Computed values

When Al substituting for Ga, with H added, near the a-SiO2/a-InGaZnO4 interface (within non-crystalline InGaZnO4, 6.4 Å from interface no. 1) is calculated with HISS (remark: one site in one model; not checked against measurements), the reaction energy of passivation with H2 as the atomic reservoir, E_F at midgap of amorphous InGaZnO4 (negative if exothermic) is -2.07 eV. When oxygen vacancy with incorporated hydrogen near the interface between amorphous Al2O3 and the amorphous InGaZnO4 beneath it (within non-crystalline InGaZnO4, 2.5 Å from interface no. 2) is calculated with HISS (remark: one site in one model; a nearby site is lower; a lower state of another sort isn't counted; a lower structure may be missing; the passivant doesn't stay bonded at the defect; includes a wider rearrangement of the stack; its depth differs with its charge; not checked against measurements), the reaction energy of passivation with H2 as the atomic reservoir, E_F at midgap of amorphous InGaZnO4 (negative if exothermic) is -2.89 eV. When Al substituting for Zn, with H added, near the a-HfO2/a-InGaZn4O7 interface (within non-crystalline InGaZn4O7, 2.3 Å from interface no. 1) is calculated with HSE06 (remark: one site in one model; not checked against measurements), the reaction energy of passivation with H2 as the atomic reservoir, E_F at midgap of amorphous InGaZn4O7 (negative if exothermic) is -1.51 eV.